DFT results

Formula & Space group & Theory & Result \\
\hline
Zn$_{3}$Au$_{2}$ & P$\bar{3}$m1 & DFT (r2SCAN) & states at the Fermi level per eV per atom of its element (Au 5d) 0.049; states at the Fermi level per eV per atom of its element (Zn 3d) 0.006 \\
CeZnSbN & P4/nmm & DFT (r2SCAN) & electron mass (in the ab plane) 7.5 m_e; electron mass (along c) 5.1 m_e \\
BiLa$_{2}$As & P6$_{3}$/mmc & r2SCAN+rVV10 & sunlight absorbed by an opaque piece 63 %; daylight through a 10 nm film 38 %; width of hyperbolic range 0.00 eV; mean interband ε2 from 800 to 2500 nm 8.8 \\
La2AgAuSi2 & P-6m2 & DFT (r2SCAN) & interband ε2 (3 eV) 12; interband ε2 (5 eV) 8.4 \\